Task: estimate the DFT (PBEsol) result for the Ge$_{3}$Si (11-20) surface [R3m] (H-terminated 6.0 Å slab).
Answer: electron affinity 3.3 eV

Task: estimate the DFT (PBE) result for Cu$_{2}$In$_{2}$SSe$_{3}$ [C2].
Answer: formation energy -0.4 eV/atom

Task: estimate the DFT-LDA result for the ZrGaH$_{3}$ (001) surface [Cmcm] (10.9 Å thick film).
Answer: work function 4.6 eV

Q: What does DFT (r2SCAN) give for SnGeO$_{4}$ [Pnc2]?
A: The computed widest gap near the Fermi level is 2.105 eV and the computed gap between filled and empty levels is 2.105 eV.

Task: estimate the DFT-LDA result for a neutral F interstitial defect (Fᵢ) in Hf2 S1 Se1 Te2 [P3m1, no. 156] (24-atom host supercell).
Answer: density of states within about 0.4 eV of the Fermi level 0.195 states/eV per atom

Task: estimate the DFT (r2SCAN) result for the (0001) surface of ilmenite NiTiO3 [R-3] (18.1 Å film) (remark: not the ground state).
Answer: electron affinity 7.0 eV

Task: estimate the DFT (PBEsol) result for B3 AlSb (remark: doubtful).
Answer: Poisson's ratio (Hill average) 0.273, transverse speed of sound in a polycrystal 2.614 km/s and elastic Debye temperature 280.8 K
In experiments on it, the Poisson's ratio is 0.33 (zincblende), the transverse speed of sound is 2.84 km/s and the Debye temperature is 292 K.

Task: estimate the DFT (PBEsol) result for a 2D form of B$_{6}$C$_{3}$Se$_{2}$S (remark: doubtful).
Answer: electron affinity 3.8 eV

Task: estimate the HSE06@PBE result for the AgGaSeTe (010) surface [Cc] (8.6 Å thick film).
Answer: ionization potential 5.9 eV

Q: What does rev-vdW-DF2 give for the TiGaSb (100) surface [Fdd2] (5.3 Å thick film)?
A: The work function is 4.5 eV.

Task: estimate the WC result for In$_{5}$AlAs$_{2}$P$_{4}$ [Pmm2].
Answer: computed band gap 0.4 eV

Task: estimate the DFT (PBE) result for La$_\text{Ba}$ (13-fold site) in Ba$_{5}$Si$_{3}$ [P4/ncc] (1 in every 20 substituted).
Answer: lattice constant a 8.444 Å, lattice constant c 16.70 Å, mean distance from the doped site to its 13 nearest neighbours 3.704 Å and change in volume per atom -1.499 %